First-principles data

DFT (r2SCAN) run on V_O–2H complex near the interface of a-SiO2 on a-InGaZnO4, 0.3 Å into the amorphous SiO2 from interface 1 (remark: one site in one model; the passivant doesn't stay bonded at the defect; its depth differs with its charge; the same calculation in HSE06 missed its lab check) finished: +4/+2 CTL referenced to the VBM of amorphous InGaZnO4 = 0.51 eV